Simulation summary

1. Fe₃Ge (Immm, No. 71): r²SCAN anisotropy field μ0H_A (self-consistent r2SCAN) 0.7 T, magnetic hardness parameter κ (self-consistent r2SCAN) 0.45, upper bound on (BH)_max from self-consistent r2SCAN 649 kJ/m³, magnetization μ_0M (r2SCAN) 1.84 T
2. Fe₄CoBe₂Si (I4/mcm, No. 140): r²SCAN anisotropy field μ0H_A (self-consistent r2SCAN) 0.3 T, magnetic hardness parameter κ (self-consistent r2SCAN) 0.32, upper bound on (BH)_max from self-consistent r2SCAN 313 kJ/m³, magnetization μ_0M (r2SCAN) 1.57 T